Crystal  System  Method  S_rel (298 K, 1 bar, separated reactants as zero) [J/(mol K)]  Hirshfeld fragment charge (first reactant) [e]
reactant complex of the gas-phase protolysis Cu(Me-amd) + HCOOH → Cu(HCOO) + HMe-amd  singlet; HMe-amd: N,N'-dimethylacetamidine, Me-amd: N,N'-dimethylacetamidinate  ωB97X-D3(BJ)  -178.9  -0.14